Calculated properties

crystal & symmetry & system & functional & remark & result \\
\hline
beta-silicon nitride & P6₃/m, #176 & zinc at the silicon position (Zn_{Si}) & r2SCAN with HSE06 band edges & - & zero-phonon energy for electron capture at a centre of charge -1 4.04 eV; lattice relaxation energy for electron capture by the -1 charge state 0.74 eV; ⟨ħω⟩ (e⁻ capture, initial q = -1) 95 meV; lower limit of the Huang-Rhys parameter for electron capture at q = -1 7.8; classical ΔE_b for nonradiative electron capture at charge -1 3.68 eV; luminescence band width at 300 K for capture of an electron by the defect with charge -1 0.64 eV \\
zinc-blende SiGe & F-43m & vacancy of Ge next to interstitial F, an ordered alloy, charge -1, spin 1, about Cs symmetry, nucleus: Si with 4 Ge at 2.39 to 2.40 Å, 2.39 Å from the atom with the most spin, mean of 2 alike & r2SCAN on HSE06 geometries & - & Voronoi atomic spin population ρ 0.035 electrons \\
OH-passivated 4H-SiC(0001) (one ligand per surface Si) with 12.2 Si–OH sites per nm² converted to Si–F & - & reaction OH(surface) + HF(g) → F(surface) + H2O(g), A = 0.98 nm² per surface cell & rev-vdW-DF2//r2SCAN+rVV10 & r2SCAN+rVV10 missed its lab check on metals; a rebuilt layer, which a real surface needn't reach; on the hexagonally stacked one of this polytype's two terraces; the starting surface has a lower form & ΔE_r averaged over coverage from 0 to this value -0.21 eV; incremental reaction energy, averaged from 9.2 per nm² up to this coverage -0.17 eV \\
the reaction Ru(chd)(CO)3(g) + 3 N2O(g) → Ru(s) + C6H6(g) + 3 CO2(g) + H2(g) + 3 N2(g) & - & chd: 1,3-cyclohexadiene & optB88-vdW//rev-vdW-DF2 & this method missed its lab check, putting depositions too far uphill & electronic energy change of the reaction, ΔE -8.04 eV; free energy of reaction, ΔG_r, at 200 °C and a partial pressure of 1 bar for each gas -10.83 eV; free energy of reaction, ΔG_r, at 300 °C and a partial pressure of 1 bar for each gas -11.34 eV; free energy of reaction, ΔG_r, at 400 °C and a partial pressure of 1 bar for each gas -11.86 eV \\
θ-TaN & P-6m2 & Mn on Ta's site & RPBE & not checked against measurements & lowest principal elastic dipole moment (positive sign: defect expands the lattice) -9.0 eV; intermediate eigenvalue of the elastic dipole tensor (positive for lattice expansion) -3.0 eV; largest eigenvalue of the defect force-dipole tensor (positive when the defect expands the lattice) -3.0 eV \\
amorphous SiO2 with 4.1 OH per nm² & - & Mo(CO)6 adsorbed on a full inhibitor layer of butylphosphonic acid (bound by BuPO3H2 + OH* → PC4H10O3* + H2O; 3.4 per nm²), 1.45 nm² cell & transition-state theory on rev-vdW-DF2//r2SCAN+rVV10 & not checked against measurements; one patch of a glass that a learned potential made; the slab has a lower form; with estimated vibrations & Arrhenius parameter E_a of molecular desorption at 250 °C 0.43 eV; base-10 logarithm of the rate constant for desorption of the intact molecule in s⁻¹ at 150 °C 11.3; base-10 logarithm of the rate constant for desorption of the intact molecule in s⁻¹ at 250 °C 12.3; base-10 logarithm of the rate constant for desorption of the intact molecule in s⁻¹ at 350 °C 12.9 \\
aluminum nitride & - & iron at the aluminum position (Fe_{Al}), growth conditions chosen to minimise the dopant's formation energy, chemical potentials of 0 eV (Fe) and -2.23 eV (Al) referenced to the elements & r2SCAN with HSE06 band edges & the defect may not keep this charge in a larger cell; an unsure finite-size correction; not checked against measurements & formation energy at the VBM for charge state +3 0.12 eV \\
boron nitride & F-43m, #216 & interstitial tungsten atom (Wᵢ), Δμ_i = 0 for all elements, relative to the elemental phases & rev-vdW-DF2 with HSE06 band edges & a lower state may be missing; not converged with the cell's size; not checked against measurements & midgap formation energy 19.24 eV; favored charge state for the Fermi level at the gap center 0.00 e \\
OH-terminated amorphous HfO₂ (6.7 OH nm⁻²) & - & reaction toluidine → toluidine* (which only swaps a proton with the surface; toluidine = p-toluidine), slab cell with a surface area of 1.19 nm² & optB88-vdW//r2SCAN+rVV10 & r2SCAN+rVV10 missed its lab check on barriers; one patch of a glass that a learned potential made; the step only swaps a proton, and leaves the molecule whole & reaction barrier from the adsorbed state 1.21 eV; E_TS − E(separated reactants) -0.36 eV \\
H_i in a-In₂O₃ & - & mean over sites, E_F = E_CBM, vs. ½H₂ & HSE & a learned potential made the glass; not checked against measurements; some of its traps are shallow in r2SCAN, and may ionise in a larger cell & energy of formation for charge state -1 0.84 eV \\
BH2OC(CH3)(CHC(CH3)(O)) adsorbed on Pt(111) & - & - & optB88-vdW//rev-vdW-DF2 & the same calculation in rev-vdW-DF2 missed its lab check & binding energy to the surface (negative if bound) -0.51 eV; energy of formation from BH₃(g), H₂O(g), CH₄(g) and H₂(g) 2.97 eV \\
zincblende aluminum phosphide & - & interstitial chromium atom (Crᵢ) & HSE & a lower state may be missing; a charge may not be stable; this method missed its lab check on levels & zero-phonon energy for electron capture at a centre of charge +2 2.13 eV; lattice relaxation energy for electron capture by the +2 charge state 0.22 eV; ⟨ħω⟩ (e⁻ capture, initial q = +2) 49 meV; lower limit of the Huang-Rhys parameter for electron capture at q = +2 4.6; classical ΔE_b for nonradiative electron capture at charge +2 4.07 eV; photoluminescence peak energy for radiative recombination of a conduction-band electron with the defect in charge state +2 1.91 eV \\